{"formula": "CdPO3", "sg": "R-3, rhombohedral", "xc": "r2SCAN+rVV10", "magnetic moment per atom [μB/atom]": 0.00}
{"formula": "Ag2S", "sg": "Cmcm", "xc": "r2SCANh", "magnetic moment per atom [μB/atom]": 0.00}
{"formula": "strontium lutetium tantalum oxide (Sr2LuTaO6)", "sg": "I4/m, tetragonal", "xc": "r²SCAN", "magnetic moment per atom [μB/atom]": 0.00}
{"formula": "cesium cobalt iron oxide (Cs4Co2Fe2O9)", "sg": "P-3, trigonal", "xc": "r²SCAN", "magnetic moment per atom [μB/atom]": 0.00}
{"formula": "strontium zinc hafnium oxide (SrZnHf2O6)", "sg": "R3, rhombohedral", "xc": "HSEsol", "magnetic moment per atom [μB/atom]": 0.00}
{"formula": "vanadium monoxide", "sg": "Amm2, orthorhombic", "xc": "r²SCAN", "magnetic moment per atom [μB/atom]": 0.00}
{"formula": "Ga2AlTe3", "sg": "C2/m", "xc": "r2SCAN+rVV10", "magnetic moment per atom [μB/atom]": 0.00}
{"formula": "K2FeIO6", "sg": "R-3m, rhombohedral", "xc": "r²SCAN", "magnetic moment per atom [μB/atom]": 0.00}
{"formula": "lutetium copper oxide (LuCu2O4)", "sg": "I41/a, tetragonal", "xc": "r²SCAN", "magnetic moment per atom [μB/atom]": 0.00}
{"formula": "cesium zinc sulfide (Cs2Zn3S4)", "sg": "Ibam, orthorhombic", "xc": "r2SCAN+rVV10", "magnetic moment per atom [μB/atom]": 0.00}
{"formula": "orthorhombic Sb2Se3", "sg": "Pnma", "xc": "GGA-PBE", "magnetic moment per atom [μB/atom]": 0.00}
{"formula": "lithium gold iodide (LiAuI4)", "sg": "P21/m, monoclinic", "xc": "r2SCAN+D4", "magnetic moment per atom [μB/atom]": 0.00}